r2SCAN-L gives hexagonal TiSe (#187) an average DOS within approximately ±0.2 eV of the Fermi level of 0.214 states/eV per atom and a mean Fermi velocity ⟨v$_{F}$⟩ of 2.193 10⁵ m/s. DFT-HSE06 predicts that Nb at the Sb position in orthorhombic CuSbS (#62) (site fraction 1/8) (remark: doubtful: it includes the strain energy of another functional's geometry) has a ΔE$_{sub}$ of 1.30 eV.